{"compound": "LiZrRhPb", "space_group": "F-43m", "system": "(110) surface, 6.9 Å film", "method": "HISS+SOC", "theoretical electronic band gap [eV]": 0.18}
{"compound": "Ta6WMo", "space_group": "I4/mmm", "method": "HISS", "electronic DOS in a window of about ±0.2 eV centered on the Fermi energy [states/eV per atom]": 0.866}
{"compound": "CdGa2GeO6", "space_group": "C2/c", "system": "(001) surface, 7.9 Å film", "method": "PBEsol+D3(BJ)", "electron affinity χ [eV]": 5.61}
{"compound": "rhombohedral N1 Sc3 Zn1", "space_group": "R3̄c", "method": "BEEF-vdW", "remark": "doubtful: it includes the strain energy of another functional's geometry", "E_f [eV per atom]": -0.96}
{"compound": "orthorhombic La1 Mg1 Rh1 Si2", "space_group": "F222", "method": "r²SCAN", "theoretical electronic band gap [eV]": 0.00}
{"compound": "monoclinic S3 Sn2 Te1", "space_group": "C2/m", "system": "2D sheet, 1-layer", "method": "HSE06+D3", "average nearest-neighbour interatomic distance [angstrom]": 2.619, "height difference Δz between the highest and lowest atoms [angstrom]": 3.706, "a-axis length [angstrom]": 7.506, "b lattice parameter [angstrom]": 13.01}
{"compound": "monoclinic Cu2 Mn2 Rb2 S1 Te3", "space_group": "C2", "method": "HSE", "remark": "not the ground state", "net magnetization [μ_B/atom]": 1.00}
{"compound": "In8 S3 Se3 Te2", "system": "neutral selenium on the indium site (site 7 of 8) in a sheet, 32-atom simulation cell", "method": "r²SCAN", "remark": "doubtful: the cell, or its vacuum, may be too small for this result", "ionisation energy [eV]": 5.39}
{"compound": "tetragonal Cu1 Mo4 Nb5(110) surface", "space_group": "P4/mmm", "system": "9.1 Å thin film", "method": "HSE12s", "electronic DOS in a window of about ±0.2 eV centered on the Fermi energy [states/eV per atom]": 0.707}
{"compound": "monoclinic Fe1 Pd1 Sb4", "space_group": "P2₁/c", "method": "GGA-PBEsol", "mean atomic volume [A^3/atom]": 21.2}
{"compound": "trigonal Pt2 S10 Sn3", "space_group": "P3̄m1", "system": "neutral tin self-interstitial, 45-atom simulation cell", "method": "vdW-DF", "remark": "doubtful", "M_tot per cell [μ_B]": 0.001}
{"compound": "Hf2ZrC2N", "space_group": "P3m1", "system": "(11-20) surface, 9.8 Å film", "method": "GGA-PBEsol", "electronic DOS in a window of about ±0.2 eV centered on the Fermi energy [states/eV per atom]": 0.317}
{"compound": "Ba3Zr2PbO9", "space_group": "P-3m1", "system": "Bi substituting for Zr, 1 in 6", "method": "LDA", "remark": "doubtful: it includes the strain energy of another functional's geometry", "substitution energy [eV]": 8.34}
{"compound": "Si2 Te1", "system": "neutral silicon on the tellurium site in a sheet, Si-rich environment, 24 atoms per supercell", "method": "PET-OMAD-S (machine-learned potential)", "formation enthalpy [eV]": 1.32}
{"compound": "monoclinic Al7 Ca1 Cu2 La2", "space_group": "C2/m", "system": "neutral calcium on the lanthanum site, 36-atom simulation cell", "method": "AM05", "electronic DOS in a window of about ±0.4 eV centered on the Fermi energy [states/eV per atom]": 0.426}
{"compound": "tetragonal Se4 Sr5 Te1(001) surface", "space_group": "I4/m", "system": "9.4 Å thin film", "method": "HSEsol", "remark": "doubtful: it includes the strain energy of another functional's geometry", "E_surf [J m-2]": 0.38}
{"compound": "tetragonal Co1 Pt1 Zr4(101) surface", "space_group": "P4/mcc", "system": "4.1 Å thin film", "method": "HSE", "remark": "doubtful: it includes the strain energy of another functional's geometry", "E_surf [J m-2]": 1.77}
{"compound": "BaZn2Al2Ga3", "space_group": "Cm", "method": "SOGGA11", "electronic DOS in a window of about ±0.4 eV centered on the Fermi energy [states/eV per atom]": 0.278}
{"compound": "Ca2AlBiO6", "space_group": "P21/c", "system": "(010) surface, 5.6 Å film", "method": "TM", "remark": "doubtful: it includes the strain energy of another functional's geometry", "E_surf [J m-2]": 1.32}
{"compound": "Ga4AlN2P3", "space_group": "R3m", "system": "(11-20) surface, 3.6 Å film", "method": "HSE12s", "theoretical smallest direct gap [eV]": 3.237}
{"compound": "tetragonal In1 La2 Mg1 N1", "space_group": "P4/mmm", "system": "substitutional cadmium on the magnesium site, site fraction 1/6", "method": "r²SCAN", "electronic DOS in a window of about ±0.4 eV centered on the Fermi energy [states/eV per atom]": 0.377}
{"compound": "tetragonal Ge1 Ir4 La2 Sn3", "space_group": "P4̄m2", "system": "neutral tin on the iridium site (site 1 of 3), 30 atoms per supercell, pure elements as reference", "method": "r2SCAN+SOC", "remark": "doubtful: it includes the strain energy of another functional's geometry", "formation enthalpy [eV]": 1.29}
{"compound": "trigonal C1 Ga1 Mn1 V1", "space_group": "P3̄m1", "system": "neutral manganese-site vacancy, 32-atom simulation cell", "method": "PBEsol+DMFT", "largest screened d-shell local moment in the paramagnetic phase [μ_B]": 1.814, "largest instantaneous d-shell magnetic moment [μ_B]": 2.513}
{"compound": "trigonal As1 Hf1 Sb1 Zr1", "space_group": "P3̄m1", "system": "neutral hafnium on the antimony site, 32-atom simulation cell", "method": "GGA-PBEsol", "electronic DOS in a window of about ±0.4 eV centered on the Fermi energy [states/eV per atom]": 0.487}
{"compound": "triclinic Ge6 Mo5 W5", "space_group": "P1", "system": "neutral tungsten on the molybdenum site (6-fold site), 32-atom simulation cell", "method": "r2SCAN+SOC", "electronic DOS in a window of about ±0.4 eV centered on the Fermi energy [states/eV per atom]": 0.604}
{"compound": "IrPd2AgO6", "space_group": "R3", "method": "optB86b-vdW", "theoretical electronic band gap [eV]": 0.00}
{"compound": "Fe2P-type Pt₂Ge", "space_group": "P6̄2m", "system": "substitutional palladium on the platinum site (10-fold site), dopant: Pd, 5.56%", "method": "HSE", "remark": "doubtful", "electronic DOS in a window of about ±0.4 eV centered on the Fermi energy [states/eV per atom]": 0.158}
{"compound": "tetragonal Ca1 La4 Se5", "space_group": "I4/m", "system": "neutral interstitial carbon atom, 30-atom simulation cell", "method": "r²SCAN", "electronic DOS in a window of about ±0.4 eV centered on the Fermi energy [states/eV per atom]": 0.417}
{"compound": "monoclinic S4 Sn2 Te2 Ti1", "space_group": "C2/m", "method": "rVV10", "compression modulus [GPa]": 29}
{"compound": "Pb4Sn2SeTe5", "space_group": "P3m1", "method": "SOGGA", "remark": "doubtful: the cell may not be fully relaxed", "theoretical largest gap near E_F [eV]": 0.398, "theoretical gap between the highest occupied and lowest unoccupied levels [eV]": 0.398}
{"compound": "rhombohedral Bi2 Cs3 K2 Li1", "space_group": "R3̄m", "method": "MACE-MPA-0 (machine-learned potential)", "mean atomic volume [A^3/atom]": 44.4}
{"compound": "orthorhombic Ag2 Au6 Ge1(010) surface", "space_group": "Cmmm", "system": "7.0 Å thin film", "method": "HISS", "work function Φ [eV]": 4.88}